First-principles data

[r2SCAN] TlCuFe2Se2S2 (space group P2, no. 3): ρ = 5.00 g cm⁻³, decomposition energy ΔEd (compound minus competing phases) = 48 meV/atom, cohesive energy per atom = 3.75 eV/atom
[r2SCAN] Rh2InSb (space group Pmn2_1, no. 31): calculated band gap = 0.00 eV
[r2SCAN] CoScO3 perovskite: bulk modulus B0 = 239 GPa
[r²SCAN+rVV10] AsSe2 (space group C2): bulk modulus B0 = 19 GPa
[r2SCAN] ZnHfN (space group P3m1, no. 156): ρ = 10.72 g cm⁻³, decomposition energy ΔEd (compound minus competing phases) = 69 meV/atom, cohesive energy per atom = 5.42 eV/atom, electronic DOS g(EF) = 0.19 per eV per atom
[r²SCAN+U+rVV10] CuSiF6·4H2O (space group P2_1/c, no. 14) (remark: not an altermagnet, but too close in energy to one to be ranked): spin polarisation of the current along its most favourable direction = 0.00 %, maximum altermagnetic splitting ΔE_max = 0.00 eV, average AM spin splitting = 0.000 eV
[r2SCAN] FeAl2B2 (space group P4/mbm, no. 127): ρ = 4.59 g cm⁻³, decomposition energy ΔEd (compound minus competing phases) = 61 meV/atom, cohesive energy per atom = 4.97 eV/atom, electronic DOS g(EF) = 0.30 per eV per atom
[r²SCAN+rVV10] Sc4Se5 (space group P2_1/c, no. 14): magnetic moment = 0.00 μB per atom